Computed values

FeCl2 (#166), two-dimensional crystal, 4L by DFT-LDA → work function 5.55 eV
MoSeTe (#8) by PBE+D3(BJ) → mean spacing of the layers 6.642 Å
β-PbO (Pbcm), sheet, 1 layer by PBE+D3 → electron affinity 2.10 eV
Si2CN4(100) surface (#41), 13.8-Å-thick slab by GGA-PBEsol → calculated band gap 3.72 eV
Hf2TiN3 (C2/m), Cl substituting for N (site 2 of 2), 1 in 15 by optB86b-vdW → density of states within about 0.4 eV of the Fermi level 0.403 states/eV per atom
W4Mo3 (I4/mmm), (110) surface, 6.7 Å film by PET-OMAD-S (machine-learned potential) → surface energy 3.35 J/m2
Zn2Mg3O5 (#166), Al_Zn, 1 in every 14 substituted by GGA-PBE → calculated widest gap near the Fermi level 2.448 eV, calculated gap between filled and empty levels 0.000 eV
VNbO5(010) surface (#8), 5.6-Å-thick slab by GGA-PBEsol → mean distance to the nearest neighbour 1.732 Å, distance between the film's outermost nuclei 4.975 Å, shortest distance between two atoms 1.594 Å
VTa3Se8 (#12), two-dimensional crystal, 1L by DFT-LDA → density of states within about 0.2 eV of the Fermi level 0.454 states/eV per atom, spin polarisation near the Fermi level -7.35 %, largest spin moment on one atom 0.587 μB
LaB5P (P4mm), (110) surface, 8.9 Å film by revPBE (remark: doubtful: it includes the strain energy of another functional's geometry) → surface energy 1.93 J/m2
AlPdLi2 (#216), Ge_Al, 1 in every 8 substituted by MACE-MPA-0 (machine-learned potential) → substitution energy -0.19 eV
Si2C3 (#119) by DFT-LDA → calculated widest gap near the Fermi level 1.361 eV, calculated gap between filled and empty levels 1.361 eV